Relaxed structures from a DFT study of B substituting for Si at the metastable form of the coincidence interface of Si-terminated NiSi2(111) with N-terminated TiN(111)

They can include metastable forms and reference structures, such as a clean host or a free molecule. Learned potentials proposed many of the starting structures, and made any amorphous part.

A slab (BN48Ni36Si71Ti36), relaxed in r2SCAN with the first 45 atoms held:
192
Lattice="9.52 3.2978 0 -7.616 6.5957 0 0 0 37.06" pbc="T T F"
Ti 0.23 1.734 12.432
Ti 2.212 3.739 12.417
Ti -0.53 4.455 12.404
Ti -3.425 4.989 12.533
Ti -6.394 5.539 12.548
Ti -2.58 2.3 12.554
Ti 7.956 2.834 12.62
Ti 5.018 3.283 12.619
Ti 4.136 5.991 12.556
Ti 1.374 6.605 12.563
Ti -1.523 7.114 12.591
Ti -4.482 7.619 12.559
N 1.815 2.122 13.595
N -0.968 2.896 13.588
N 1.079 4.915 13.586
N 6.617 3.94 13.657
N -1.768 5.422 13.721
N 0.097 7.712 13.653
N -2.883 8.163 13.653
N 0.018 0.171 13.757
N -3.869 3.402 13.806
N 3.673 4.339 13.753
N -4.79 5.954 13.805
N 2.978 7.175 13.816
Si -5.063 4.414 14.689
Si 0.92 1.249 14.901
Si -1.271 4.122 14.89
Si 2.285 4.577 14.89
Si 6.45 4.294 15.331
Si 0.495 7.688 15.328
Si -3.096 7.839 15.33
Ni -3.22 3.271 15.869
Ni -4.995 6.576 15.873
Ni 2.54 6.683 15.871
Ni 0.652 3.313 16.087
Ni 8.339 3.252 16.106
Ni 4.474 3.402 16.109
Ni -1.339 6.583 16.13
Si -1.232 2.18 16.622
Si 2.574 2.246 16.631
Si 0.606 5.511 16.635
Si 6.363 2.216 16.683
Si -3.17 5.428 16.709
Si 4.391 5.565 16.71
Si 2.633 8.836 16.715
N 0.004 0.007 6.516
N 4.776 1.659 6.526
N 1.918 2.204 6.501
N -0.951 2.757 6.501
N -3.806 3.308 6.519
N 6.666 3.854 6.528
N 3.822 4.407 6.516
N 0.963 4.966 6.5
N -1.897 5.513 6.512
N -4.75 6.053 6.518
N 2.866 7.162 6.52
N 0.007 7.715 6.527
Ti 1.592 0.561 7.323
Ti -1.262 1.108 7.331
Ti 3.501 2.761 7.33
Ti 0.643 3.31 7.298
Ti -2.212 3.861 7.318
Ti -5.069 4.409 7.335
Ti 5.408 4.957 7.342
Ti 2.549 5.506 7.323
Ti -0.311 6.06 7.326
Ti -3.167 6.612 7.337
Ti 1.592 8.252 7.343
Ti 6.355 2.21 7.362
N 0.315 1.654 8.839
N 2.24 3.852 8.838
N -0.625 4.42 8.835
N -2.549 2.211 8.867
N 7.932 2.768 8.886
N 5.084 3.298 8.885
N -3.481 4.96 8.879
N -6.343 5.509 8.884
N 4.133 6.053 8.883
N 1.289 6.622 8.866
N -1.567 7.162 8.881
N -4.426 7.69 8.865
Ti 0.003 0.01 10.014
Ti 1.913 2.192 9.978
Ti -0.959 2.765 9.974
Ti -3.813 3.312 10.035
Ti 3.82 4.407 10.013
Ti 0.976 4.97 9.973
Ti -1.896 5.513 9.998
Ti -4.752 6.046 10.036
Ti 2.873 7.166 10.043
Ti 6.653 3.863 10.066
Ti 0.024 7.722 10.061
Ti -2.845 8.24 10.06
N 1.58 0.55 11.249
N 0.642 3.308 11.178
N -2.216 3.877 11.239
N 2.562 5.499 11.249
N 6.355 2.213 11.346
N 3.509 2.708 11.268
N -5.07 4.408 11.297
N 8.212 4.426 11.269
N 5.385 4.945 11.3
N -0.27 6.092 11.259
N -3.146 6.6 11.29
N 1.591 8.277 11.301
Si -3.193 3.297 18.177
Si -5.031 6.576 18.18
Si 2.565 6.648 18.18
Si 0.657 3.312 18.301
Si 8.323 3.319 18.313
Si 4.428 3.358 18.316
Si -1.276 6.562 18.331
Ni -1.289 2.229 19.028
Ni 2.568 2.158 19.03
Ni 6.363 2.22 19.013
Ni 0.687 5.543 19.032
Ni -3.18 5.464 19.081
Ni 4.436 5.55 19.084
Ni 2.595 8.809 19.086
Si 0.641 1.121 19.796
Si -1.237 4.417 19.791
Si 2.552 4.39 19.78
Si 6.347 4.423 19.8
Si -3.146 7.683 19.802
Si 0.661 7.725 19.806
Si -5.065 4.413 19.862
Si -1.261 2.22 21.36
Si 2.573 2.176 21.357
Si 6.364 2.221 21.357
Si -3.169 5.489 21.385
Si 0.669 5.528 21.356
Si 4.455 5.524 21.387
Si 2.565 8.803 21.391
Ni 0.642 1.114 22.134
Ni -1.229 4.429 22.12
Ni 2.558 4.372 22.098
Ni 6.363 4.418 22.139
Ni -3.128 7.686 22.138
Ni 0.636 7.726 22.149
Ni -5.073 4.412 22.202
Si -3.139 3.327 22.907
Si 0.649 3.308 22.906
Si 4.469 3.294 22.902
Si 8.262 3.32 22.936
Si -5.054 6.625 22.927
Si 2.532 6.581 22.887
Si -1.239 6.606 22.967
Si 2.558 4.371 24.443
Si 0.653 1.105 24.491
Si -5.08 4.424 24.51
Si -1.245 4.426 24.475
Si 6.38 4.423 24.486
Si -3.12 7.695 24.493
Si 0.631 7.723 24.499
Ni -3.143 3.349 25.198
Ni 0.648 3.299 25.213
Ni 4.486 3.298 25.2
Ni -5.043 6.64 25.232
Ni 2.5 6.553 25.162
Ni 8.268 3.331 25.268
Ni -1.235 6.598 25.314
Si 4.454 5.523 25.913
Si 2.567 8.777 25.934
Si -1.28 2.225 26.048
Si 2.599 2.214 26.045
Si 6.395 2.217 26.088
Si -3.177 5.54 26.096
Si 0.639 5.475 26.108
Si 0.696 3.188 27.503
Si -3.171 3.406 27.597
Si 4.552 3.356 27.584
Si 2.458 6.526 27.565
Si -5.077 6.71 27.744
Si 8.371 3.39 27.792
Si -1.229 6.553 27.758
Ni 4.437 5.596 28.098
Ni 2.632 8.669 28.124
Ni 2.707 2.337 28.303
Ni -1.37 2.376 28.309
Ni 6.439 2.23 28.357
Ni 0.605 5.356 28.445
Ni -3.143 5.517 28.388
B -1.341 4.462 28.708
Ni 0.648 1.132 28.931
Si 6.267 4.505 29.132
Si -3.109 7.74 29.077
Si 2.668 4.472 29.231
Si 0.737 7.705 29.194
Si -5.013 4.382 29.33
Si 0.13 3.354 29.876
Si 2.53 9.075 30.347
Si 4.476 5.504 30.515
